DFT results

Formula & Case & Functional & Remark & Arrhenius-form activation energy for release of the gaseous product from the surface at 250 °C [eV] & log10 of the desorption rate constant of the gaseous product in s⁻¹ at 250 °C \\
\hline
amorphous SiO2 with 4.1×10¹⁴ OH/cm² & reaction [C2H2N3]* + Ru(EtCp)2 → EtCp* + [C2H2N3]Ru(EtCp) (Ru(EtCp)2 = bis(ethylcyclopentadienyl)ruthenium) at a full inhibitor layer of 1,2,4-triazole (bound by triazole + OH* → C2H2N3* + H2O; 3.4 per nm²), supercell area 1.45 nm², p_gas = 10 Pa & transition-state theory on rev-vdW-DF2//r2SCAN+rVV10 & not checked against measurements; one patch of a glass that a learned potential made; the by-product is still bonded; the slab has a lower form; with estimated vibrations & 0.95 & 10.0 \\